When a W_Nb center (site 1 of 2) in Ti3Nb2VN6 in Pmm2, #25 (1 of 8 replaced) is calculated with r2SCAN meta-GGA, the density of states N(E) averaged over approximately EF ± 0.4 eV is 0.432 states/eV per atom, the DOS spin polarization near EF is 7.66 % and the total magnetic moment per cell is 5.87 μ_B.

When the (11-20) surface of Fe2Si in P-3m1 (3.9 Å film) is calculated with SOGGA, the net spin moment is 1.3 μB per atom.